DFT results

fcc Al, (311) surface, 10.9 Å thick by WC (remark: doubtful: it includes the strain energy of another functional's geometry) => surface energy 1.10 J/m2 [measured: Al (Fm-3m): mean surface energy 1.1 J/m² (300 K, approximate)]
AgScS2 (space group R3m, no. 160), (11-20) surface, 7.5 Å thick by PBEsol => ionization potential 5.82 eV
Si7C (space group P-43m, no. 215) by MACE-MPA-0 (machine-learned potential) => transverse speed of sound in a polycrystal 3.959 km/s, elastic Debye temperature 508.3 K
half-Heusler YPtBi, bismuth-site silicon, substitution level 1/8 by MACE-MPA-0 (machine-learned potential) => substitution energy 0.36 eV